Computed values

formula  symmetry  method  remark  E$_{onset}$ (direct absorption, α = 1/μm) [eV]  calculated absorption threshold measured from the band-gap energy [eV]  E$_{onset}$ (direct absorption, α = 10/μm) [eV]  absorption coefficient at 589 nm from direct transitions [per μm]  theoretical maximum power conversion efficiency of a 0.5 μm thick solar cell from direct absorption [%]
La$_{3}$GdHf$_{4}$O$_{14}$  R$\bar{3}$m  r2SCAN shifted to the HSE06 gap  -  5.93  0.24  6.84  0.00  0.0
YScO$_{2}$S  P4mm  r2SCAN shifted to the HSE06 gap  -  5.12  0.72  5.31  0.00  0.0
Cs4Cd3F10  I4/mmm  r2SCAN shifted to the HSE06 gap  -  6.85  1.21  7.55  0.00  0.0
CaAg$_{2}$HgCl$_{6}$  R3  r2SCAN+rVV10 shifted to the HSE06 gap  -  3.37  0.48  4.03  0.00  2.5
sulfur(II) chloride  P2$_{1}$2$_{1}$2$_{1}$  r2SCAN+rVV10 shifted to the HSE06 gap  -  3.34  0.08  3.47  0.00  2.0
CsBa2Cr2F11  I4/mmm  r2SCAN+U shifted to the HSE06 gap  -  6.88  0.99  6.91  0.00  0.0
C11H10N2  P-1  r2SCAN+rVV10 shifted to the HSE06 gap  -  4.37  0.00  4.40  0.00  0.0
C$_{12}$H$_{14}$N$_{4}$O$_{5}$  P$\bar{1}$  r2SCAN+rVV10 shifted to the HSE06 gap  -  2.87  0.05  4.19  0.00  3.2
SrMnInCl$_{5}$  C2/c  r2SCAN+U+rVV10 shifted to the HSE06 gap  -  4.65  0.07  4.86  0.00  0.0
C18H16N2O2  P-1  r2SCAN+rVV10 shifted to the HSE06 gap  -  3.03  0.05  3.38  0.00  3.9
Y2SeF4  R-3m  r2SCAN shifted to the HSE06 gap  -  4.30  0.04  4.66  0.00  0.0
Zn$_{2}$SnF$_{6}$  P$\bar{3}$1m  r2SCAN shifted to the HSE06 gap  -  4.93  0.45  5.27  0.00  0.0
Pa$_{2}$OF$_{8}$  C2/m  r2SCAN shifted to the HSE06 gap  -  5.68  0.17  5.81  0.00  0.0
LaCmCl6  P-6  r2SCAN+rVV10 shifted to the HSE06 gap  -  5.69  0.06  5.75  0.00  0.0
KBS$_{4}$O$_{12}$Cl$_{4}$  Cc  r2SCAN shifted to the HSE06 gap  -  6.73  0.13  7.30  0.00  0.0
Na$_{2}$DyBiS$_{4}$  P2/m  r2SCAN shifted to the HSE06 gap  4f levels left out  3.05  0.32  3.60  0.00  4.0